[r2SCAN meta-GGA] Zr5CuSn3(0001) (P63/mcm), ZrCu (out of Zr2Cu) termination above Zr3Sn3: E_vac − E_F = 3.51 eV
[r2SCAN meta-GGA] YBO2Se (Cmc21), (110) surface, ending in Se over Y: displacement of surface selenium atoms away from the middle of the slab = -0.02 Å
[HSE06 hybrid DFT] ZB InP, cadmium–oxygen defect pair (CdIn–OP) (remark: shallow levels aren't counted): charge state stable across the entire band gap = 0 e
[HSE06 hybrid DFT] Y6WO12 (R-3), N on O's site, site 18f at 0.04 0.18 0.89: (3+/2+) level relative to the valence band maximum = 0.81 eV, (3+/2+) level's depth below the conduction band minimum = 3.72 eV
[r2SCAN meta-GGA] BaPd2Si2(111) (Cmcm), Si termination above Pd: E_vac − E_F = 4.36 eV
[r2SCAN meta-GGA] fluorite-type CaF2 (Fm-3m), O_{i} diffusion, charge state 0: three-dimensional migration energy = 0.35 eV
[HSE06 hybrid DFT] Sr2CuAgAs2 (P-6m2), (10-12) surface, ending in CuAs over 2 Sr, from the bulk band edges: ionisation energy = 3.15 eV
[r²SCAN+rVV10] GaSbAs (As content 37.8%) (F-43m), random-alloy phase: mixing energy = 23.5 meV/atom, regular-solution interaction parameter = 0.200 eV per shared site, D_calc = 5.53 g/cm^3, volume expansion relative to Vegard's rule = 0.1 %
[r2SCAN meta-GGA] SrMg4Ga(112) (Cmcm), Mg termination above Ga: displacement of surface magnesium atoms away from the middle of the slab = -0.05 Å
[r²SCAN+rVV10 with HSE06 band edges] Nb3TeI7 (P3m1), substitutional fluorine impurity at the iodine site (FI), Wyckoff position 3d (0.83, 0.17, 0.74): number of unpaired electrons (q = +1) = 1, number of unpaired electrons (q = 0) = 0.00
[HSE06 hybrid DFT] Zn3V4(PO4)6(001) (P-1), O termination above V, O and P, from the bulk band edges: ionisation energy = 6.84 eV
[r²SCAN with HSE06 band edges] BaAgSF (P4/nmm), vacancy on the silver sublattice (VAg): (0/-) level relative to the valence band maximum = 0.07 eV, (0/-) level's depth below the conduction band minimum = 2.45 eV
[r²SCAN with HSE06 band edges] SrTe3O8 (P42/m), substitutional sulfur impurity at the oxygen site (SO), Wyckoff position 8k (0.19, 0.59, 0.19), at the defect's most favourable chemical potential limit (remark: further charges may be stable): formation energy for E_F in the middle of the band gap = 4.94 eV
[r²SCAN+rVV10] SrCu(0001) (P63/mmc), Sr termination above 2 Cu: cleavage energy = 48.1 meV/Å², directionally averaged tensile surface stress = -0.2 N/m
[r²SCAN+rVV10] CdC10N2H8Br2 (Cmmm): energy of exfoliation = 17.8 meV/Å², exfoliation energy E_exf = 35 meV/atom, ionization potential (IP) of the isolated layer = 5.40 eV, E_vac − E_CBM (monolayer) = 3.81 eV
[r²SCAN with HSE06 band edges] double perovskite Sr2YSbO6, substitutional tungsten impurity at the antimony site (WSb) (remark: further charges may be stable): number of unpaired electrons (q = +1) = 0.00, number of unpaired electrons (q = 0) = 1, number of unpaired electrons (q = -1) = 2